Simulation summary

Q: What does PBEsol give for zinc-blende Si₀.₅Ge₀.₅(110) surface (space group #216) (9.8 Å film, hydrogen-capped)?
A: The nucleus-to-nucleus film thickness excluding hydrogen atoms is 7.778 Å and the minimum interatomic distance excluding H atoms is 2.382 Å.